First-principles data

formula	space group	theory	calculated band gap [eV]
nickel monophosphide	Cmc2₁	PBE	0.00
RhPS	Pmn21	PBE	0.43
Na₂PdH₄	I4/mmm	HSE06	3.48
Ba3MoB2O9	P1	PBE	3.07